Calculated properties

According to DFT-HSE06, the fluorine-magnesium pair (Fᵢ–Mg_In) in bixbyite In₂O₃ (charge -1, spin 1/2, on the In site with 6 O at a mean 2.18 Å, about C1 symmetry, nucleus: Mg with 6 O at 2.01 to 2.20 Å, part of the defect, 2.01 Å from the atom with the most spin) (remark: a lower, rearranged state exists) has a quadrupole coupling eQVzz/h of ²⁵Mg of -7.81 MHz, a field-gradient asymmetry η of 0.71, a net spin on the atom (in its Voronoi cell) of -0.004 electrons, a net s spin on the atom (in its PAW sphere) of -0.001 electrons and a net p spin on the atom (in its PAW sphere) of -0.002 electrons.
At the DD-PBE0 on HSE06 geometries level, Mg on Hf's site next to S on O's site in monoclinic HfO2 [P21/c] (charge +1, spin 1/2, on the O site with 3 Hf at a mean 2.08 Å, about C1 symmetry, nucleus: Mg with 6 O at 2.00 to 2.47 Å and 1 S at 2.43 Å, part of the defect, 2.43 Å from the atom with the most spin) (remark: this charge is never the stable one; the sign means little, as η is near 1) shows a quadrupole coupling eQVzz/h of ²⁵Mg of -7.86 MHz.
At the PBEsol on HSE06 geometries level, Ga on Mg's site in MgO [Fm-3m] (charge 0, spin 1/2, about Oh symmetry, nucleus: Mg with 6 O at 2.10 to 2.11 Å, 5.16 Å from the atom with the most spin, mean of 24 alike) (remark: this charge is never the stable one) shows a quadrupole coupling eQVzz/h of ²⁵Mg of 0.17 MHz and a net spin on the atom (in its Voronoi cell) of 0.001 electrons.
According to PBEsol on HSE06 geometries, the magnesium-boron pair (Mg_Si–B_C) in 4H-SiC (4H polytype, charge -2, spin 1/2, on the quasi-cubic site of C and the quasi-cubic site of Si, about C3v symmetry, nucleus: Mg with 3 C at 2.07 Å and 1 B at 2.21 Å, part of the defect, 2.21 Å from the atom with the most spin) has a quadrupole coupling eQVzz/h of ²⁵Mg of 14.8 MHz and a net spin on the atom (in its Voronoi cell) of 0.100 electrons.
At the r²SCAN on HSE06 geometries level, the magnesium-calcium pair (Mg_Al–Ca_Al) in wurtzite AlN (charge 0, spin 1, about Cs symmetry, nucleus: Mg with 4 N at 2.00 to 2.06 Å, part of the defect, 3.3 Å from the atom with the most spin) (remark: the ground state is unsure) shows a quadrupole coupling eQVzz/h of ²⁵Mg of 8.16 MHz and a net spin on the atom (in its Voronoi cell) of -0.002 electrons.
At the PBEsol on HSE06 geometries level, the magnesium-aluminum pair (Mg_Ti–Al_Ti) in rutile (TiO₂) (charge 0, spin 1/2, about C1 symmetry, nucleus: Mg with 6 O at 1.99 to 2.29 Å, part of the defect, 2.98 Å from the atom with the most spin) (remark: a lower, rearranged state exists) shows a quadrupole coupling eQVzz/h of ²⁵Mg of 7.70 MHz and a net spin on the atom (in its Voronoi cell) of 0.007 electrons.
At the DD-PBE0 on HSE06 geometries level, a substitutional magnesium impurity at the germanium site (Mg_Ge) in alpha-quartz GeO₂ (charge -1, spin 1/2, about C2 symmetry, nucleus: Mg with 4 O at 1.87 to 1.97 Å, part of the defect, 1.96 Å from the atom with the most spin) shows a quadrupole coupling eQVzz/h of ²⁵Mg of 14.9 MHz and a net spin on the atom (in its Voronoi cell) of -0.011 electrons.
At the PBEsol on HSE06 geometries level, Hf on Ga's site next to Mg on Ga's site in beta-Ga2O3 [C2/m] (charge +1, spin 1/2, on the Ga site with 6 O at a mean 2.00 Å and the Ga site with 6 O at a mean 2.00 Å, about C1 symmetry, nucleus: Mg with 6 O at 1.98 to 2.12 Å, part of the defect, 2.12 Å from the atom with the most spin) (remark: the sign means little, as η is near 1) shows a quadrupole coupling eQVzz/h of ²⁵Mg of 4.61 MHz.
At the DD-PBE0 on HSE06 geometries level, the magnesium-arsenic pair (Mg_Ga–As_N) in wurtzite GaN (charge 0, spin 1/2, about C3v symmetry, nucleus: Mg with 4 N at 1.99 to 2.46 Å and 1 As at 2.52 Å, part of the defect, 2.52 Å from the atom with the most spin) shows a quadrupole coupling eQVzz/h of ²⁵Mg of 21.3 MHz and a net spin on the atom (in its Voronoi cell) of 0.055 electrons.
According to r²SCAN on HSE06 geometries, the zinc-magnesium pair (Zn_Al–Mg_Al) in corundum (Al₂O₃) (charge 0, spin 1, about C1 symmetry, nucleus: Mg with 6 O at 1.93 to 2.07 Å, part of the defect, 1.99 Å from the atom with the most spin) has a quadrupole coupling eQVzz/h of ²⁵Mg of -4.07 MHz and a net spin on the atom (in its Voronoi cell) of -0.004 electrons.